Calculated properties

tetragonal RuTa, -1.5% [001] uniaxial strain by WC → density of states within about 0.2 eV of the Fermi level 1.025 states/eV per atom, mean Fermi velocity 4.645 10⁵ m/s
VPt7 (Fm-3m) by PBEsol+SOC (remark: doubtful) → magnetic moment 0.14 μB/atom
intermetallic Al8Sn (#139) by DFT-r2SCAN → density of states within about 0.2 eV of the Fermi level 0.384 states/eV per atom
PtIrGeSi (Pm) by rev-vdW-DF2 → density of states within about 0.2 eV of the Fermi level 0.156 states/eV per atom
SnSi2O6 (#21), biaxially strained by +2.4% in the (001) plane, cell otherwise fixed by DFT-PBEsol → electron effective mass 0.61 m_e
Pb2HfTiO6 (P4/mmm) by WC → hole mass (harmonic mean over directions) 0.426 m_e
Zr4Pt4SnGeSi2 (Pm), +2.4% uniaxial strain along [001], other dimensions held by DFT-HSE06 → mean distance to the nearest neighbour 2.655 Å, shortest distance from Ge to its first shell of neighbours 2.659 Å, longest distance from Ge to its first shell of neighbours 2.774 Å
lanthanum sodium selenide (LaNa3Se3) (#148) by PET-OMAD-S (machine-learned potential) → formation energy -1.34 eV/atom
Li2GeTe3 (Imm2) by DFT-HSE06 → formation energy -0.60 eV/atom
Xe (#225) by GLLB-SC (remark: doubtful: the result may owe much to the strain of another method's geometry) → hole mass (harmonic mean over directions) 2.232 m_e
In5N2Sb3 (#44) by DFT-PBEsol → volume 23.0 Å³/atom
H4MnBi3NS6 (#146) by PET-OMat-S (machine-learned potential) → lowest optical phonon at the zone centre (negative if imaginary) 31.50 cm⁻¹
KRbCu2C4 (P4/mmm) by DFT-PBEsol → volume 23.3 Å³/atom
MgGa2SSe3 (P1), -1% uniaxial strain along [001] by DFT-HSE06 → mean transverse strain 0.278 %
lead cadmium tin sulfide (Pb2CdSnS4) (#99), (001) biaxial strain, ε = +1% by PBE0 → theoretical band gap 1.09 eV
cesium mercury indium fluoride (CsHgInF6) (#149) by DFT-HSE06 → theoretical band gap 4.99 eV
Ag8Ga (I4/mmm), on the lattice of Ag8Pb by DFT-r2SCAN → mean distance to the nearest neighbour 2.953 Å, mean distance from the Ga site to its 12 nearest neighbours 2.956 Å
W3VSe5Te3 (#156) by rVV10 → volume 23.2 Å³/atom
intermetallic Fe3Mn2Pt4Cu3 (#10) by DFT-r2SCAN → magnetic moment 0.99 μB/atom
intermetallic TaCo2Cu (#225) by DFT-PBEsol → density 12.52 g/cm³, mean distance to the nearest neighbour 2.499 Å, lattice constant a 5.772 Å, mean distance from the Ta site to its 12 nearest neighbours 2.628 Å
intermetallic FeCo5Pd (#160), -1.6% [11-20] uniaxial strain by DFT-PBEsol → lattice constant a 2.532 Å, lattice constant c 42.84 Å, density 9.682 g/cm³, mean distance to the nearest neighbour 2.442 Å, shortest distance from Co to its first shell of neighbours 2.420 Å, longest distance from Co to its first shell of neighbours 2.639 Å
TaS2 (R-3m), at 2 GPa by DFT-r2SCAN → density of states within about 0.2 eV of the Fermi level 0.488 states/eV per atom, mean Fermi velocity 5.450 10⁵ m/s
CH5NO2 (#7), at 1 gigapascals by DD-RSH-CAM → theoretical smallest direct gap 9.954 eV
molybdenum gallium carbide (Mo2Ga2C) (#194), +1.6% [0001] uniaxial strain by DFT-PBEsol → density of states within about 0.2 eV of the Fermi level 0.392 states/eV per atom, energy relative to the unstrained cell 3.360 meV/atom, uniaxial stress, positive in tension 4.082 GPa